Ba2MgPtO6 (No. 225); r2SCAN meta-GGA; ΔH_f -2.1 eV atom⁻¹
CoAu2Sn6 (P21/c); r2SCAN meta-GGA; ΔH_f 0.1 eV atom⁻¹
Li2Co3MnO8 (No. 12); r²SCAN+U; ΔH_f -1.6 eV atom⁻¹
CeNiBeSi2 (No. 119); r2SCAN meta-GGA; ΔH_f -0.7 eV atom⁻¹
La6Co2Sn (Immm); r2SCAN meta-GGA; ΔH_f -0.2 eV atom⁻¹
BaCa(CO3)2 (No. 15); r2SCAN meta-GGA; ΔH_f -2.4 eV atom⁻¹
ScV6Ga6 (No. 71); r2SCAN meta-GGA; ΔH_f -0.3 eV atom⁻¹
Pb2O3 (No. 167); r2SCAN meta-GGA; ΔH_f -1.0 eV atom⁻¹; vs experimental value: Pb2O3 (P21/c): formation enthalpy -491.7 kJ/mol (298 K)
MgVO(PO4) (No. 2); r²SCAN+U; ΔH_f -2.7 eV atom⁻¹
Ru-1212 (Sr2GdCu2RuO8) (No. 123); r2SCAN meta-GGA; ΔH_f -2.1 eV atom⁻¹
Rb2CrAgH6 (No. 164); r2SCAN meta-GGA; ΔH_f -0.2 eV atom⁻¹
MgCdS2 (No. 12); r2SCAN meta-GGA; ΔH_f -1.2 eV atom⁻¹